Rh₄PdCu₄Zn₇Ge₂ (space group P4/mmm, No. 123)
functional: r2SCAN meta-GGA
volume: 13.1 Å³/atom